Simulation summary

| crystal | space group | theory | nearest-neighbour spacing d(B–B) [Å] | nearest-neighbour bond length d(Ta–B) [Å] | nearest-neighbour bond length d(Zr–B) [Å] |
|---|---|---|---|---|---|
| ZrTa2B6 | P6/mmm | r2SCAN | 1.77 | 2.46 | 2.48 |